At the r2SCAN+U level, olivine-type LiCoAsO4 shows an incompressibility of 93 GPa.
At the DFT (r2SCAN) level, HfPtAu [I4mm] shows an incompressibility of 191 GPa.
According to r2SCAN+U, SrCeI4 [C2/c] has an incompressibility of 22 GPa.
According to r2SCAN+rVV10, C7H5ClN2O2 [P-1] has an incompressibility of 12 GPa.
At the DFT (r2SCAN) level, CaSiF6 [Fm-3m] shows an incompressibility of 70 GPa.
At the r2SCAN+U level, PbMnO(BO3) [Pnma] shows an incompressibility of 65 GPa.
According to DFT (r2SCAN), ZnTa2(P2O7)3 [P21/c] has an incompressibility of 40 GPa.
At the DFT (r2SCAN) level, V3CoNi4 [I4/mmm] shows an incompressibility of 220 GPa.